PBE run on Sn2SSe3, 2D sheet finished: electron band mass = 0.31 mₑ